First-principles data

r2SCAN+U run on lepidocrocite (FeO2H) in Cmcm, (0 0 1) slab (remark: perhaps lowered by a distortion) finished: surface energy = 0.7 J m-2 [lab value: FeO2H (lepidocrocite (γ), Cmcm): mean surface energy = 0.62 J/m² (surface enthalpy, unhydrated surface)]